Calculated properties

## rhombohedral lithium tantalum niobium oxide (Li2TaNbO6) (space group R3), [11-20]–[0001] shear strain: +1.5%
PBE results
electron effective mass: 1.20 m_e

## Te2PbO6 (space group P21/c)
PW91 results
electron effective mass: 2.75 m_e

## O3-type NaCoO2, uniaxial strain ε = +2% along [1-100]
WC results
electron effective mass: 1.12 m_e

## rhombohedral scandium aluminum oxide (ScAl3O6) (space group R3)
mBJ results
electron effective mass: 3.66 m_e

## orthorhombic BaMgHfZrO6 (space group Pmmm)
r2SCAN results
electron effective mass: 0.43 m_e

## orthorhombic indium gallium phosphide (In4GaP5) (space group Imm2), uniaxially strained by -3.6% along [001], zero transverse strain
LDA results
electron effective mass: 0.07 m_e

## KI (space group Pm-3m)
LDA results
electron effective mass: 0.27 m_e
expt.: KI (Fm-3m): electron mass = 0.536 m_e (polaron mass, cyclotron resonance)

## Zn3O2S (space group Imm2)
PBE results
electron effective mass: 0.13 m_e

## triclinic Na7AgB4O10 (space group P1)
PBE results
electron effective mass: 0.56 m_e

## tetragonal strontium tin titanium oxide (Sr2SnTiO6) (space group P4/mmm)
PBEsol results
remark: doubtful
electron effective mass: 0.64 m_e

## rhombohedral gallium phosphide (GaP) (space group R-3m), ε_biax = +1% in the (11-20) plane
WC results
remark: doubtful
electron effective mass: 0.25 m_e
expt.: GaP (F-43m): electron mass = 0.25 m_e (n-type, cyclotron mass, B along [100], pulsed-field cyclotron resonance)

## tetragonal tin fluoride (SnF4) (space group I4/mmm)
SCAN results
electron effective mass: 0.56 m_e

## orthorhombic GeSiO4 (space group Cmmm), in the SnSiO4 lattice
PBEsol results
electron effective mass: 0.17 m_e

## orthorhombic lithium aluminum titanium oxide (LiAlTi2O6) (space group Pmm2)
PBE results
remark: doubtful
electron effective mass: 2.11 m_e

## hexagonal tungsten molybdenum oxide (W3MoO8) (space group P-6m2)
rVV10 results
remark: doubtful: the gap is so narrow that the bands may be inverted
electron effective mass: 0.68 m_e

## trigonal Ga3P2As (space group P3m1)
LDA results
electron effective mass: 0.08 m_e